DFT results

- amorphous 2:1:3 indium-gallium-zinc oxide, Zn atom (bonded to 5 O; 3.63 Å from the defect) at an O vacancy holding one H (charge -1; as H on metal; the missing O was bonded to 1 In and 3 Zn; nearest metals Zn at 2.0 Å, Zn at 2.2 Å, In at 2.2 Å, Zn at 2.4 Å and Zn at 3.2 Å): r2SCAN meta-GGA (remark: such values missed their lab check; a learned potential made the glass; it may ionize in a larger cell; metals trap two of the electrons, and in HSE06 such forms are almost never as stable as charge +1) C_Q(⁶⁷Zn) -33.1 MHz, asymmetry parameter η of the electric field gradient tensor 0.54
- single Ar atom with free-standing divacancy-containing graphene, at the TS for diffusion through the layer: HSE06-D3(BJ) on r2SCAN+rVV10 geometries (remark: bonds of the sheet break open; the top is a crossing of two spin states, not a saddle; the spin crossing may be too high) net magnetic moment 2 μ_B
- boron arsenide in F-43m, under [111] uniaxial compressive stress: r2SCAN meta-GGA compressive load per unit instantaneous area at 23.1% axial shortening 93.4 GPa, compressive load per unit instantaneous area at 23.6% axial shortening 93.2 GPa, compressive load per unit instantaneous area at 24% axial shortening 92.4 GPa, compressive load per unit instantaneous area at 24.5% axial shortening 91.3 GPa, compressive load per unit instantaneous area at 25% axial shortening 89.3 GPa, compressive load per unit instantaneous area at 26% axial shortening 78.2 GPa
- layered hexagonal (held flat) AlN with Hf on 2.08% of the cation sites and C on 2.08% of the anion sites, stress-free, one quasi-random Al47HfCN47 cell: DFT-LDA (remark: not checked against measurements) lattice parameter a 3.287 Å, lattice parameter c 4.127 Å